the (120) tetragonal Sc5 Te4 surface (I4/m) was studied in DFT-r2SCAN, where its work function equals 3.2 eV.
Within DFT-HSE06, rhombohedral O3 Sb1 Zn1 (R3) is found to have a computed band gap of 2.3 eV.
trigonal Al2 Si1 Te1 (P-3m1) was studied in DFT-r2SCAN, where its volume equals 27 Å³ per atom.
Zn5Te4Se (P3m1) was studied in r2SCAN+rVV10, where its flatness of the equilibrium shape equals 1.